DFT results

Compound	Case	Functional	Remark	Nuclear quadrupole coupling constant C_Q of ¹⁷O [MHz]
non-crystalline In–Ga–Zn oxide with [In]:[Ga]:[Zn] = 1:3:6	O atom (bonded to 1 In and 2 Ga at 1.84 to 2.09 Å), defect-free, quenched sample 2	HSE06 on r2SCAN geometries	such values missed their lab check; a learned potential made the glass	5.27
amorphous In-Ga oxide (In:Ga = 3:1)	O atom (bonded to 1 In and 2 Ga; 3.42 Å from the defect) at interstitial H (charge +1; as a hydroxyl; nearest metals In at 2.7 Å, In at 2.8 Å, In at 2.8 Å, Ga at 3.0 Å and In at 3.2 Å)	HSE06 on r2SCAN geometries	such values missed their lab check; a learned potential made the glass; includes a lasting rearrangement of the glass	4.89